DFT results

compound	space group	method	calculated band gap [eV]
BaF7Nb	Pa-3, no. 205	HSE06	7.14
Mg2GeTe4	I-4	r2SCAN+rVV10	1.07